When Ni$_2$Th$_7$O$_{12}$ (Cmmm) is calculated with r²SCAN, the mass density is 9.96 g/cm^3, the signed distance to the hull of all other phases (positive above) is 73 meV/atom, the cohesion energy is 7.63 eV/atom and the density of states at the Fermi level is 0.14 per eV per atom. When Ac$_2$O$_3$ (I$\bar{4}$2d) is calculated with r²SCAN, the magnetization M is 0.0 μB per atom. We ran r2SCAN+rVV10 on Co$_4$SbTe$_7$ (P3m1) and found that its magnetization M is 0.0 μB per atom. When the (110) facet of Zr$_6$CuAu$_2$ (I4/mmm) is calculated with r²SCAN, the vacuum work function is 3.8 eV. We ran HSE06 on YAcO3 (Pnma) and found that its calculated E$_g$ (direct) is 6.03 eV, its mass density is 7.61 g/cm^3 and its signed distance to the hull of all other phases (positive above) is 0 meV/atom. We ran r2SCAN+rVV10 on a silver interstitial (Ag$_\text{i}$) in MgHfSe$_3$ (Fddd) (remark: in a cell of 20 atoms) and found that its lattice volume expansion due to a single silver interstitial is 7.8 Å3. When Mn7Pt2I14 (P-3) is calculated with r2SCAN+U+rVV10, the elastic shear modulus is 8 GPa and the elastic modulus is 21 GPa. We ran PBEsol on Y12Hf15N28 (R-3m) and found that its elastic shear modulus is 151 GPa and its elastic modulus is 370 GPa. We ran HSE06+D3 on Zn$_9$O$_8$(OH)F (Pnma) and found that its calculated E$_g$ (direct) is 2.71 eV, its mass density is 5.60 g/cm^3 and its signed distance to the hull of all other phases (positive above) is 9 meV/atom. When Pt$_2$Ti$_9$N$_8$ (R$\bar{3}$m) is calculated with r²SCAN, the magnetization M is 0.0 μB per atom. We ran r²SCAN on In22NiS48Sc8Tc (R3, #146) and found that its bulk modulus B$_0$ is 84 GPa. We ran r²SCAN on the (001) facet of CaLaYO$_4$ (Pnma) and found that its surface formation energy is 1.1 J/m^2.